Computed values

compound  case  method  remark  result
CO on the silicon-terminated IrSi(011) surface, Miller index referred to axes b < a < c  -  detailed balance with unit sticking on RPBE//rev-vdW-DF2  the same calculation in rev-vdW-DF2 missed its lab check on binding energies  log10 of the desorption rate constant in s⁻¹ (200 °C) 5.5; log10 of the desorption rate constant in s⁻¹ (300 °C) 7.3; log10 of the desorption rate constant in s⁻¹ (400 °C) 8.6
amorphous oxide of In and Zn in the atomic ratio 1:5  O atom (bonded to 1 In and 3 Zn; 3.87 Å from the defect) at interstitial H (charge +1; as a hydroxyl; nearest metals Zn at 2.4 Å, Zn at 2.5 Å, Zn at 2.6 Å, Zn at 2.6 Å and Zn at 2.7 Å)  HSE06 on r2SCAN geometries  such values missed their lab check; a learned potential made the glass; includes a lasting rearrangement of the glass  quadrupole coupling C_Q of ¹⁷O -1.49 MHz
gas-phase dissociative ionization e⁻ + LaCl2(OiPr) → LaCl(OiPr)⁺ + Cl + 2 e⁻  -  B2GP-PLYP-D3(BJ)//ωB97X-D3(BJ)  not checked against measurements  thermochemical threshold energy at 0 K 10.48 eV
process BiF3(g) + e⁻ → BiF2(g) + F⁺(g) + 2e⁻  -  ωB97M-V//ωB97X-D3(BJ)  not checked against measurements  thermochemical threshold energy at 0 K 21.80 eV